Calculated properties

formula & space group & case & theory & result & measured \\
\hline
NaBe2(BO3)F2 & P321 & - & DFT-HSE06 & computed band gap 7.21 eV & - \\
HfSiO4 & I41/amd & - & PBE0 & energy of formation -3.32 eV per atom & formation enthalpy = -2050.6 kJ/mol (hafnon (zircon structure), 298 K, drop solution calorimetry) \\
α-cristobalite silicon(IV) oxide & P4_12_12 & - & DFT-r2SCAN & shear modulus 42.6 GPa; Young's modulus 65 GPa & shear modulus = 39.1 GPa (α-cristobalite, 298 K, Voigt-Reuss-Hill average), Young's modulus = 65 GPa (low cristobalite, 296 K) \\
Cs4CaCr3I12 & Im-3 & transition: Curie & r²SCAN fit to orders & Curie-Weiss temperature by the fit to orders 544 K; magnon bandwidth by the fit to orders 141 meV; spin-wave stiffness by the fit to orders 406 meV Å² & - \\
CrBaAsF & P4/nmm & - & DFT-r2SCAN & net moment 0.00 μB per atom & - \\
Lu2TlCl7 & R3 & - & DFT-HSE06 & energy of formation -2.13 eV per atom & - \\
Co3NaSe6 & P-31m & - & DFT-PBEsol & volume 21.4 Å³ per atom & - \\
Y2Cu2CdTe5 & R3m & - & DFT-r2SCAN & net moment 0.00 μB per atom & - \\
KNiH3 & Pm-3m & - & r²SCAN+rVV10 & volume 9.6 Å³ per atom & - \\
OsCrO4 & P2_12_12 & - & r²SCAN+U & largest atomic moment 2.34 μB; magnetisation 0.00 T; lead of parallel spins over the best other order -108 meV per magnetic atom & - \\
CrMgAs & P4/nmm & - & DFT-r2SCAN & net moment 0.00 μB per atom & - \\
Sn2Y3Si & C2/m & - & DFT-r2SCAN & density 5.76 g/cm³; energy above competing phases 32 meV/atom; cohesive energy 4.76 eV/atom; states at Fermi level 0.50 per eV per atom & - \\